{"compound": "Si: silicon with 1 As and 3 Si added, in charge state +2, structure 10bf9e", "method": "PBEsol", "energy from the start [eV]": -0.45}